| formula | space group | case | method | result |
|---|---|---|---|---|
| hexagonal MoVSe₂Te₂ | #187 | tantalum-on-vanadium substitution, sublattice concentration 1/4 | DFT-LDA | density of states within about 0.4 eV of the Fermi level 0.526 states/eV per atom; spin polarisation near the Fermi level -14.98 %; net spin moment of the cell 3.059 μB; largest spin moment on one atom 1.038 μB |
| C15 ZrMo₂ | - | niobium-on-zirconium substitution, sublattice concentration 1/8 | r2SCAN meta-GGA | density of states within about 0.4 eV of the Fermi level 0.559 states/eV per atom |
| orthorhombic Ru₃AuAl₄ | #47 | - | DFT (PBEsol) | density of states within about 0.4 eV of the Fermi level 0.291 states/eV per atom |
| tetragonal La₃SnO₂ | #139 | neutral lanthanum vacancy defect (4-fold site), supercell of 30 atoms | DFT (PBEsol) | density of states within about 0.4 eV of the Fermi level 0.286 states/eV per atom |